Calculated properties

Task: estimate the LAK result for the (110) surface of LiCaCoH6 (F-43m) (9.4 Å film).
Answer: conduction band minimum below the vacuum level 2.52 eV

Task: estimate the PBEsol result for the (110) face of triclinic Cs2ThH2S4 (P-1) (6.5 Å thick).
Answer: conduction band minimum below the vacuum level 2.25 eV

Q: What does r2SCAN give for the (11-20) face of rhombohedral RbBiF6 (rubidium hexafluorobismuthate) (R-3) (15.7 Å thick)?
A: The conduction band minimum below the vacuum level is 6.38 eV.

Q: What does PBEsol give for the (010) face of monoclinic Pb4SnSe2Te3 (C2/m) (4.4 Å thick)?
A: The conduction band minimum below the vacuum level is 3.61 eV.

Task: estimate the HSE12 result for the (11-20) face of rhombohedral Al5PAsSb3 (R3m) (6.3 Å thick).
Answer: conduction band minimum below the vacuum level 4.76 eV

Q: What does HSE06 give for the (010) face of orthorhombic CdZn2STe2 (Imm2) (12.8 Å thick)?
A: The conduction band minimum below the vacuum level is 3.73 eV.

Task: estimate the HSE06 result for the (110) face of tetragonal Fr4TlBr5 (I4) (16.0 Å thick).
Answer: conduction band minimum below the vacuum level 0.97 eV

Q: What does TM give for the (110) face of orthorhombic AgIn2SbTe2 (Cmc21) (13.7 Å thick)?
A: The conduction band minimum below the vacuum level is 3.95 eV.

Task: estimate the SCAN result for the (100) face of tetragonal CaAl2Se4 (I422) (3.7 Å thick).
Answer: conduction band minimum below the vacuum level 2.89 eV

Q: What does LDA give for the (311) face of α-calcium difluoride (4.9 Å thick)?
A: The conduction band minimum below the vacuum level is 1.62 eV.

Q: What does LDA give for the (100) face of monoclinic InPS2Se2 (C2) (8.8 Å thick)?
A: The conduction band minimum below the vacuum level is 4.43 eV.

Task: estimate the PBEsol result for the (11-20) face of trigonal Sn2GeSe3 (P3m1) (4.1 Å thick).
Answer: conduction band minimum below the vacuum level 3.73 eV